DFT results

amorphous HfO2 with 6.7 OH/nm², reaction Hf(NEtMe)4 → HfC12H32N4(H)* (in which the surface's O-H bond parts, with what it took from the surface in brackets; Hf(NEtMe)4 = tetrakis(ethylmethylamido)hafnium) at a full inhibitor layer of (dimethylamino)trimethylsilane (bound by SiMe3(NMe2) + H* → SiC3H9* + C2H7N; 2.5 per nm²), 1.19 nm² supercell, gas pressure 10 Pa | transition-state theory on HSE06-D3(BJ)//r2SCAN+rVV10 (remark: not checked against measurements; an unconfirmed saddle; one patch of a glass that a learned potential made; with estimated vibrations) | log10(forward TOF / s⁻¹) at 250 °C, without the back reaction -1.1
TiN (100), bare, reaction RuO4 → RuO3* + O* at a full inhibitor layer of methanesulfonic acid (bound by MeSO3H → CH3SO3* + ½ H2; 5.6 per nm²), less one molecule per cell,, 1.78 nm² supercell, gas pressure 10 Pa | transition-state theory on rev-vdW-DF2//r2SCAN+rVV10 (remark: not checked against measurements; a higher saddle may lie on the way; no saddle was found; the products lie above the transition state; with estimated vibrations) | log10(forward TOF / s⁻¹) at 250 °C, without the back reaction -2.1